Simulation summary

At the PET-OMAD-S (machine-learned potential) level, CdZnTe2 in R3m, #160 shows a lowest optical phonon at the zone centre (negative if imaginary) of 36.34 cm⁻¹.
At the MACE-MPA-0 (machine-learned potential) level, Y2Ni3PCl in R3m, #160 (-1% axial strain in the [0001] direction) (remark: doubtful: it relaxed to a cell whose proportions differ from the given one's by over 8%) shows a volume of 17.8 Å³ per atom.
According to LDA (VWN), LaMnCo in Imma, #74 (+1.5% isotropic strain within the (001) plane) has a magnetic moment of 1.03 μB per atom.
At the PBE level, In3Al3P5As in Pmm2, #25 shows a calculated smallest direct gap of 1.206 eV.